{"formula": "W2RhPt6", "sg": "C2/m", "xc": "DFT (r2SCAN)", "imaginary dielectric function ε2 (interband only) at 3 eV": 23, "imaginary dielectric function ε2 (interband only) at 5 eV": 8.2}
{"formula": "VCrNiIr", "sg": "Pmmm", "xc": "DFT (r2SCAN)", "imaginary dielectric function ε2 (interband only) at 3 eV": 26, "imaginary dielectric function ε2 (interband only) at 5 eV": 7.9}
{"formula": "Ba3Cu3Sc4O12", "sg": "I4/mcm", "xc": "DFT (r2SCAN)", "net magnetization [T]": 0.12}
{"formula": "Hf3Co", "sg": "Cmcm", "xc": "DFT (r2SCAN)", "average volume per atom [Å³ per atom]": 19.2}
{"formula": "NaLiCu2I4", "sg": "I-42m", "xc": "r²SCAN+rVV10", "electron band mass [mₑ]": 0.27}
{"formula": "ScCo4In", "sg": "F-43m", "xc": "DFT (r2SCAN)", "real part of the relative permittivity at 633 nm": -4.7, "imaginary part of the dielectric constant at a wavelength of 633 nm": 24}
{"formula": "LiBa4W2N7", "sg": "P2/c", "xc": "DFT (r2SCAN)", "modulus of rigidity (G) [GPa]": 32.8, "elastic modulus (E) [GPa]": 84.4, "lateral contraction ratio ν": 0.29, "theoretical density [g/cm3]": 6.53, "bulk modulus B [GPa]": 63.5, "elastic anisotropy index Aᵁ": 0.61}
{"formula": "Sc4MgRh2", "sg": "R-3m", "xc": "DFT (r2SCAN)", "ΔEf [eV per atom]": -0.56}
{"formula": "C10H10Cl2N2", "sg": "P-1", "xc": "r²SCAN+rVV10", "E(VB) − E(VB−1) [eV]": 0.01}
{"formula": "C16H13NO7Zn", "sg": "P-1", "xc": "r²SCAN+rVV10", "mean Bader atomic volume of nitrogen [Å3]": 11.6, "mean Bader atomic volume of hydrogen [Å3]": 4.7, "mean Bader atomic volume of zinc [Å3]": 10.7, "mean Bader atomic volume of carbon [Å3]": 9.1, "mean Bader atomic volume of oxygen [Å3]": 17.1}
{"formula": "Mo2Mn5SiB2", "sg": "P4/mbm", "xc": "DFT (r2SCAN)", "B 2p PDOS per atom integrated over occupied states": 2.7, "band center ε_2p − EF of occupied B states [eV]": -4.17}
{"formula": "C16H10Cu3N7S3", "sg": "P1", "xc": "r²SCAN+rVV10", "ΔE_hull [meV atom⁻¹]": 249, "E_coh per atom [eV per atom]": 5.11, "theoretical density [g/cm3]": 2.08}